Calculated properties

Within r2SCAN, CoTi on amorphous HfO2 (remark: a learned potential made the glass) is found to have a separated-electrode WF of 3.500 eV and a work of separation W_sep without relaxation of 3.464 J m-2.
Within r²SCAN+rVV10, a film of orthorhombic Zr3AlN(010) on orthorhombic Sr2Nb2O7(010) (remark: this method failed a lab check: work of separation) is found to have an interface separation energy of 2.27 J m-2.